Calculated properties

Q: What does r²SCAN+D3(BJ) give for Si2CO6 (C222, #21) (remark: doubtful: it includes the strain energy of another functional's geometry)?
A: The ΔE_f is -2.28 eV/atom.